{"formula": "Mo2SSe3", "sg": "P-3m1", "case": "(0001) plane strained biaxially by +1.5%", "xc": "GFN1-xTB (tight binding)", "remark": "doubtful: it relaxed to a cell whose proportions differ from the given one's by over 8%", "average electron effective mass [m_e]": 0.95}